First-principles data

Crystal & Space group & Theory & Result \\
\hline
CoNi12Ag3 & P4/mmm, no. 123 & DFT (r2SCAN) & magnetization M 0.59 μB per atom \\
PF3 (phosphorus(III) fluoride) & Ama2, no. 40 & G0W0+BSE & E_B of the lowest-lying direct exciton 2.914 eV; first bright exciton energy E_X 7.858 eV; absorption edge at α = 10 μm⁻¹ 7.645 eV; optical reflectance for 589 nm light 2.674 %; refractive index at 589 nm 1.391; refractive index at 193 nm 1.571 \\